tetragonal NaTl₂Cu₂F₇ [I4/mmm, No. 139] by r²SCAN -> nearest neighbours (Cu–F) 1.90 Å, nearest neighbours (Na–F) 2.73 Å, nearest neighbours (Tl–F) 2.88 Å
orthorhombic Sc₅Ir₂Sn₄ [Pbam, No. 55] by r²SCAN -> nearest neighbours (Sc–Ir) 2.67 Å, nearest neighbours (Ir–Sn) 2.82 Å, nearest neighbours (Sc–Sn) 3.04 Å
orthorhombic NiCu [Pmmn, No. 59] by r²SCAN -> nearest neighbours (Ni–Cu) 2.46 Å
orthorhombic CuMg₁₄MnO₁₆ [Pmmm, No. 47] by r2SCAN+U -> nearest neighbours (Mg–O) 2.06 Å, nearest neighbours (Mn–O) 2.07 Å, nearest neighbours (Cu–O) 2.10 Å